DFT results

We ran r2SCAN on tetragonal Pd-Pt-Zn compound Pd15PtZn4 (P4/mmm) and found that its states at the Fermi level is 1.20 per eV per atom.
We ran r2SCAN on orthorhombic palladium copper silicide (Pd8CuSi2) (Immm) and found that its states at the Fermi level is 0.37 per eV per atom.
When orthorhombic Nd-Mn compound NdMn2 (Ama2) is calculated with r2SCAN, the states at the Fermi level is 0.65 per eV per atom.
We ran r²SCAN+rVV10 on LaBi3 (Cmcm) and found that its states at the Fermi level is 0.54 per eV per atom.
When cubic Fe-Ru-Pt-Ga compound FeRuPtGa (F-43m) is calculated with r2SCAN, the states at the Fermi level is 0.37 per eV per atom.
When orthorhombic Fe-Rh-Pt compound FeRh4Pt5 (Pmmm) is calculated with r2SCAN, the states at the Fermi level is 1.39 per eV per atom.
When HfRu4Ga3 (Pmmm) is calculated with r2SCAN, the states at the Fermi level is 0.73 per eV per atom.
We ran r2SCAN on tetragonal Sc-Zr-Al compound ScZr2Al2 (P4/mbm) and found that its states at the Fermi level is 1.09 per eV per atom.
When PdCu2Zn8 (Imm2) is calculated with r2SCAN, the states at the Fermi level is 0.26 per eV per atom.
We ran r2SCAN on orthorhombic Sc-Co-Ag compound Sc3CoAg (Fmmm) and found that its states at the Fermi level is 0.60 per eV per atom.
We ran r²SCAN+U on tetragonal nickel platinum niobium oxide (NiPtNbO6) (P4_2nm) and found that its states at the Fermi level is 0.30 per eV per atom.
When tetragonal K-Au-In compound KAuIn3 (I4mm) is calculated with r2SCAN, the states at the Fermi level is 0.44 per eV per atom.
When monoclinic Sr-Au-In-Ga compound Sr2Au6InGa (C2/m) is calculated with r2SCAN, the states at the Fermi level is 0.39 per eV per atom.
We ran r2SCAN on hexagonal Tb-Cu-In compound TbCuIn (P-62m) and found that its states at the Fermi level is 0.37 per eV per atom.
We ran r²SCAN+rVV10 on tetragonal La-Pd-Bi compound LaPd4Bi4 (I4/m) and found that its states at the Fermi level is 0.49 per eV per atom.
When orthorhombic Mg-Ru-Al compound MgRuAl4 (Pmma) is calculated with r2SCAN, the states at the Fermi level is 0.26 per eV per atom.
We ran r²SCAN+U on monoclinic Mn3Sb(PO4)4 (Cm) and found that its states at the Fermi level is 0.12 per eV per atom.
When orthorhombic nickel aluminum boride (Ni5AlB2) (Immm) is calculated with r2SCAN, the states at the Fermi level is 0.42 per eV per atom.
We ran r2SCAN on cubic Cu-In-Ga compound CuInGa (F-43m) and found that its states at the Fermi level is 0.31 per eV per atom.
When tetragonal Rh-Cu-Au compound RhCu5Au2 (I4/mmm) is calculated with r2SCAN, the states at the Fermi level is 0.26 per eV per atom.
When orthorhombic Pd-Ga compound Pd2Ga (Pnma) is calculated with r2SCAN, the states at the Fermi level is 0.40 per eV per atom.
We ran r2SCAN on Zr5Ti4Ir4 (I4/m) and found that its states at the Fermi level is 0.71 per eV per atom.
We ran r2SCAN on MgTi2Pt3 (Cmmm) and found that its states at the Fermi level is 0.54 per eV per atom.
We ran r²SCAN+rVV10 on monoclinic Ba6Ga2I3Br (C2/m) and found that its states at the Fermi level is 0.39 per eV per atom.